Calculated properties

| Compound | Symmetry | Case | Theory | Average nearest-neighbor distance [Å] | Distance between the top and bottom atomic planes of the slab [Å] | Minimum interatomic distance [Å] |
|---|---|---|---|---|---|---|
| Rh-Pd compound RhPd5 | No. 123 | (101) surface plane, 10.6 Å film | r2SCAN | 2.670 | 9.729 | 2.628 |